formula	symmetry	theory	mean interband ε2 from 800 to 2500 nm
tetragonal C1 Co2 Mn1 Zn1	P4/mmm	r²SCAN	24
orthorhombic Cu1 Y6 Zn5	Immm	r²SCAN	16
orthorhombic Au2 Ge1 Sb1	Pmmn	r²SCAN	42
Ti5VRu6	Immm	r²SCAN	24
Mg2Rh4GaSn	P4/mmm	r²SCAN	22
trigonal Ni2 Se3 Zn1	P-3m1	r²SCAN	30
orthorhombic Ir1 Ru3	Pmm2	r²SCAN	41
orthorhombic Au1 B1 Zr1	Cmcm	r²SCAN	21
tetragonal Au1 Ba2 Mg1	P4/mmm	r²SCAN	17
tetragonal Cr1 Ru1 Ta1 V1	P4mm	r²SCAN	50
Ca2MgCu3	P63/mmc	r²SCAN	44
monoclinic Ag3 Pd1 Sr1	P21/m	r²SCAN	37
tetragonal Al4 Nb1 V2	I4/mmm	r²SCAN	22
orthorhombic Pt2 Sn3 Sr3	Cmcm	r²SCAN	22
Ni2InAl	P4/mmm	r²SCAN	5.0
hexagonal Al2 Cu1 Hf6	P-62m	r²SCAN	22
monoclinic Ca1 Sn2 Zn2	P21/m	r²SCAN	21
Ba2Ag2Br	R-3m	r2SCAN+rVV10	12
orthorhombic Ca1 N1 P1 Ru2	Cmcm	r²SCAN	33
monoclinic Ag2 Au5 Cu2	C2/m	r²SCAN	23
Au6InAl	C2/m	r²SCAN	38
tetragonal Cu1 Ir1 Ti1 Zn1	I-4m2	r²SCAN	37
orthorhombic Bi1 Hg2 K2	Immm	r2SCAN+rVV10	3.3
orthorhombic Au2 Ba1 Si2	Fddd	r²SCAN	30